DFT results

1. α-O, uniaxially strained by -1% along [010]: LDA (remark: doubtful: a reported test of magnetic order or of stability may not show what is said of it) net magnetic moment 1.0 μB/atom
2. PtCo3B2 (Fmm2, no. 42), in the NiCo3B2 lattice: PBEsol net magnetic moment 0.3 μB/atom
3. NpAl3 (Pm-3m), +1.5% uniaxial strain along [110]: PBEsol (remark: not the ground state) net magnetic moment 1.0 μB/atom
4. NiCo5Ge3 (P63/mcm), at 2 GPa: r2SCAN net magnetic moment 0.3 μB/atom
5. UO2Br (Cmcm, no. 63), uniaxially strained by +2.4% along [100]: optB86b-vdW+U net magnetic moment 0.2 μB/atom
6. CsK2MnSe4 (I-42m, no. 121): PBEsol net magnetic moment 0.2 μB/atom
7. MnFeCo20Pd2 (Amm2, no. 38): PBEsol (remark: doubtful: the cells may be in different spin or electronic states, so their differences needn't come from the stated change) net magnetic moment 1.5 μB/atom
8. CrMnSb2O8 (Cmmm, no. 65), +1.5% shear deformation between [010] and [100]: AM05 net magnetic moment 0.6 μB/atom
9. Mn3Co4Ge (Cmmm): PBEsol (remark: doubtful: it relaxed to a cell whose proportions differ from the given one's by over 8%) net magnetic moment 1.6 μB/atom
10. Sn2NiF6 (P-3, no. 147), FM spin arrangement: rVV10 net magnetic moment 0.2 μB/atom
11. ordered Ta0.5Nb0.5Co2 (P6_3mc, no. 186), AFM stacking of FM (11-20) layers: WC net magnetic moment 0.0 μB/atom
12. IrMn (P4/mmm, no. 123): HISS net magnetic moment 0.0 μB/atom
13. Co2PtFe8 (C2/m, no. 12): r2SCAN net magnetic moment 2.4 μB/atom
14. MnFe3Si4 (R3, no. 146): r2SCAN net magnetic moment 0.6 μB/atom
15. Ba2CoCuN2 (Pmmm, no. 47): PBEsol net magnetic moment 0.0 μB/atom
16. Ni2SiO4 spinel, 10 GPa: HLE17 net magnetic moment 0.6 μB/atom
17. Pt3Ni (P4/mmm, no. 123), uniaxially strained by -0.8% along [001]: PBEsol+SOC net magnetic moment 0.3 μB/atom
18. Co3Se2 (Cmcm): PBEsol net magnetic moment 0.2 μB/atom
19. H6VO3F3 (R3m, no. 160), 3 GPa: r2SCANh net magnetic moment 0.2 μB/atom
20. CuMg3O4 (R-3m, no. 166): PBEsol net magnetic moment 0.1 μB/atom
21. GdVO3 (Pm-3m), on the lattice of PrVO3: PBEsol+U+SOC (remark: doubtful) net magnetic moment 1.5 μB/atom
22. KNiGaF6 (P312, no. 149), parallel spins: HSEsol net magnetic moment 0.2 μB/atom
23. CuSiO3 (Pmma, no. 51), -2.4% equibiaxial strain in (001), other strain components zero: LDA (remark: not the ground state) net magnetic moment 0.2 μB/atom
24. MnRuSe2 (P-4m2, no. 115): rev-vdW-DF2+SOC net magnetic moment 0.5 μB/atom
25. YRu3AlSb (P-6m2, no. 187): HSEsol net magnetic moment 0.2 μB/atom
26. LuVNO (P4/mmm), +3% biaxial strain in the (001) plane: PBEsol net magnetic moment 0.0 μB/atom
27. Fe6GaSi (R-3m): PBEsol net magnetic moment 1.3 μB/atom
28. ordered FeS0.25Te0.75 (P4mm, no. 99): TPSS net magnetic moment 1.0 μB/atom
29. RhCo3 (Imm2, no. 44): LDA net magnetic moment 1.3 μB/atom
30. Fe2Ni3Ge (P-3m1, no. 164), 3 GPa: PBEsol net magnetic moment 1.0 μB/atom
31. Ta2MoO6 (P-31m, no. 162): PBEsol net magnetic moment 0.3 μB/atom
32. Zn3PrBi2 (P-3m1, no. 164), +3.6% (0001) biaxial strain: r2SCAN net magnetic moment 0.4 μB/atom